{"formula": "C12H6N2S3", "sg": "P-1", "xc": "r2SCAN+rVV10", "average C Bader charge [e]": 0.10, "average H Bader charge [e]": 0.10, "average N Bader charge [e]": -1.27, "average S Bader charge [e]": 0.24}
{"formula": "LaScNi2Si2", "sg": "P-3m1", "xc": "r2SCAN meta-GGA", "Ni 3d electron count per atom (filled states)": 8.8, "centre of gravity of the occupied Ni 3d states with respect to the Fermi energy [eV]": -2.01, "Si 3p electron count per atom (filled states)": 3.2, "centre of gravity of the occupied Si 3p states with respect to the Fermi energy [eV]": -2.75}